Calculated properties

Within r2SCAN meta-GGA, Ag2AuGe (F-43m, No. 216) is found to have an occupation n_4d per Ag atom of 9.8, a DOS-weighted average of E − EF over occupied Ag 4d states of -4.95 eV, an occupation n_5d per Au atom of 9.7, a DOS-weighted average of E − EF over occupied Au 5d states of -4.72 eV, an occupation n_4s per Ge atom of 1.8 and a DOS-weighted average of E − EF over occupied Ge 4s states of -8.12 eV. LaAlGe2 (Cmcm, No. 63) was studied in r2SCAN meta-GGA, where its occupation n_4s per Ge atom equals 1.4, its DOS-weighted average of E − EF over occupied Ge 4s states equals -8.66 eV, its occupation n_4p per Ge atom equals 2.8 and its DOS-weighted average of E − EF over occupied Ge 4p states equals -3.20 eV. Y3Zr2Sb3 (P6_3/mcm, No. 193) was studied in r2SCAN+rVV10, where its occupation n_4d per Y atom equals 2.2, its DOS-weighted average of E − EF over occupied Y 4d states equals -1.90 eV, its occupation n_4d per Zr atom equals 3.2, its DOS-weighted average of E − EF over occupied Zr 4d states equals -1.77 eV, its occupation n_5s per Sb atom equals 1.5 and its DOS-weighted average of E − EF over occupied Sb 5s states equals -10.07 eV. Y6AgAl5 (Cmmm, No. 65) was studied in r2SCAN meta-GGA, where its occupation n_4d per Y atom equals 2.2, its DOS-weighted average of E − EF over occupied Y 4d states equals -1.98 eV, its occupation n_4d per Ag atom equals 9.7, its DOS-weighted average of E − EF over occupied Ag 4d states equals -5.03 eV, its occupation n_3p per Al atom equals 2.3 and its DOS-weighted average of E − EF over occupied Al 3p states equals -2.04 eV. CdMnTeO6 (P-31c, No. 163) was studied in r2SCAN+U, where its occupation n_5p per Te atom equals 1.2, its normalized first moment of the occupied Te 5p projected density of states about the VBM equals -5.25 eV, its occupation n_2p per O atom equals 5.0 and its normalized first moment of the occupied O 2p projected density of states about the VBM equals -2.54 eV. Mg2HfFeRh4 (P4/mmm, No. 123) was studied in r2SCAN meta-GGA, where its occupation n_5d per Hf atom equals 3.0, its DOS-weighted average of E − EF over occupied Hf 5d states equals -2.96 eV, its occupation n_3d per Fe atom equals 6.4, its DOS-weighted average of E − EF over occupied Fe 3d states equals -3.72 eV, its occupation n_4d per Rh atom equals 8.6 and its DOS-weighted average of E − EF over occupied Rh 4d states equals -2.53 eV. Ba3PtGa2 (C2/c, No. 15) was studied in r2SCAN meta-GGA, where its occupation n_4p per Ga atom equals 2.9 and its DOS-weighted average of E − EF over occupied Ga 4p states equals -1.73 eV. Within r2SCAN+U, Sr2CoO4 (C2/m) is found to have an occupation n_3d per Co atom of 6.8, a DOS-weighted average of E − EF over occupied Co 3d states of -5.43 eV, an occupation n_2p per O atom of 5.1 and a DOS-weighted average of E − EF over occupied O 2p states of -2.58 eV. Within r2SCAN meta-GGA, SrAu3Ga4 (P4/mmm, No. 123) is found to have an occupation n_5d per Au atom of 9.6, a DOS-weighted average of E − EF over occupied Au 5d states of -5.26 eV, an occupation n_4s per Ga atom of 1.3, a DOS-weighted average of E − EF over occupied Ga 4s states of -6.19 eV, an occupation n_4p per Ga atom of 2.2 and a DOS-weighted average of E − EF over occupied Ga 4p states of -3.67 eV. Within r2SCAN meta-GGA, LaNi2P2 (I4/mmm, No. 139) is found to have an occupation n_5d per La atom of 2.3, an occupation n_4f per La atom of 0.2, a DOS-weighted average of E − EF over occupied La 4f states of -2.04 eV, an occupation n_3d per Ni atom of 8.9, a DOS-weighted average of E − EF over occupied Ni 3d states of -2.37 eV and an occupation n_3p per P atom of 3.7. SrNiAlSi2 (I-4m2, No. 119) was studied in r2SCAN meta-GGA, where its occupation n_3d per Ni atom equals 8.9, its DOS-weighted average of E − EF over occupied Ni 3d states equals -1.89 eV, its occupation n_3p per Al atom equals 2.3, its DOS-weighted average of E − EF over occupied Al 3p states equals -4.56 eV, its occupation n_3p per Si atom equals 3.3 and its DOS-weighted average of E − EF over occupied Si 3p states equals -3.35 eV. Within r2SCAN meta-GGA, Sc3Co2Ag (P4/mmm, No. 123) is found to have an occupation n_3d per Sc atom of 2.0, a DOS-weighted average of E − EF over occupied Sc 3d states of -1.74 eV, an occupation n_3d per Co atom of 7.9, a DOS-weighted average of E − EF over occupied Co 3d states of -1.91 eV, an occupation n_4d per Ag atom of 9.8 and a DOS-weighted average of E − EF over occupied Ag 4d states of -5.29 eV. Within r2SCAN+rVV10, C13H15CdI2N5 (P-1) is found to have an occupation n_4d per Cd atom of 10, a normalized first moment of the occupied Cd 4d projected density of states about the VBM of -7.35 eV, an occupation n_2p per C atom of 2.8, a normalized first moment of the occupied C 2p projected density of states about the VBM of -5.21 eV, an occupation n_2p per N atom of 3.2 and a normalized first moment of the occupied N 2p projected density of states about the VBM of -5.31 eV. C7H4O6Ru (P21/c) was studied in r2SCAN+rVV10, where its occupation n_4d per Ru atom equals 7.0, its normalized first moment of the occupied Ru 4d projected density of states about the VBM equals -2.74 eV, its occupation n_1s per H atom equals 0.6, its normalized first moment of the occupied H 1s projected density of states about the VBM equals -6.22 eV, its occupation n_2p per C atom equals 2.4 and its normalized first moment of the occupied C 2p projected density of states about the VBM equals -5.44 eV. Within r2SCAN+rVV10, C23H34O3 (P1) is found to have an occupation n_2p per C atom of 2.9, a normalized first moment of the occupied C 2p projected density of states about the VBM of -4.33 eV, an occupation n_1s per H atom of 0.7, a normalized first moment of the occupied H 1s projected density of states about the VBM of -4.82 eV, an occupation n_2p per O atom of 4.6 and a normalized first moment of the occupied O 2p projected density of states about the VBM of -3.56 eV. Tl4CdF6 (R-3c, No. 167) was studied in r2SCAN meta-GGA, where its occupation n_6s per Tl atom equals 1.8, its normalized first moment of the occupied Tl 6s projected density of states about the VBM equals -2.52 eV, its occupation n_6p per Tl atom equals 0.5, its normalized first moment of the occupied Tl 6p projected density of states about the VBM equals -3.11 eV, its occupation n_4d per Cd atom equals 9.9 and its normalized first moment of the occupied Cd 4d projected density of states about the VBM equals -6.16 eV.